DFT results

compound  space group  functional  remark  Sn₂PtS₄Se₂–Ti₂PtS₄Se₂ mixing energy (Cm endmembers as reference) [meV/atom]
TiSnPtS₄Se₂  Cm  LDA  doubtful: it includes the strain energy of another functional's geometry  14.49